| compound | symmetry | system | method | remark | result |
|---|---|---|---|---|---|
| C | Fd-3m | interstitial Mg, with the pure elements as reservoirs | hybrid DFT (HSE06) | a lower state may be missing; not checked against measurements | formation energy with the Fermi level at midgap 17.84 eV; ground-state defect charge for EF − EV = Eg/2 1 e; formation energy in the +2 charge state with the Fermi level at the valence band maximum 12.89 eV; formation energy in the +1 charge state with the Fermi level at the valence band maximum 15.19 eV; formation energy in the 0 charge state with the Fermi level at the valence band maximum 18.19 eV |
| rutile MgF2 | - | C on the F site, Δμi = 0 for all elements, relative to the elemental phases | rev-vdW-DF2 with HSE06 band edges | not checked against measurements | formation energy with the Fermi level at midgap 11.47 eV; ground-state defect charge for EF − EV = Eg/2 0.00 e |